First-principles data

Compound; Space group; Functional; Bulk modulus B [GPa]
RuPtP; F-43m, cubic; DFT (PBEsol); 264
SbAsN6; R3, rhombohedral; PET-OMAD-S (machine-learned potential); 91
Y3Pd2Ga; P4/mmm, tetragonal; PET-OMat-S (machine-learned potential); 78
Sr3Ca3Co2CuAl3; Cm, monoclinic; SevenNet-0 (machine-learned potential); 22